Simulation summary

With HSEsol, we obtain for Hg$_8$MgCdSe$_8$Te$_2$ (No. 5) (remark: doubtful: it includes the strain energy of another functional's geometry) an enthalpy of mixing ΔH$_{mix}$ from the Imm2 end members Hg$_4$CdSe$_4$Te and Hg$_4$MgSe$_4$Te of 0.654 meV/atom.